Formula, Space group, Case, Functional, Density of electronic states g(E) within roughly 0.4 eV on either side of the Fermi level [states/eV per atom], Spin polarisation of the electronic states near the Fermi level [%], Total spin moment ms of the cell [μ_B], Largest single-site spin moment (m_max) [μ_B]
CoNi3CuAl5, P4mm, "neutral Ni vacancy (site 2 of 3), 40-atom cell", DFT (PBEsol), 0.417, 2.91, 1.142, 0.345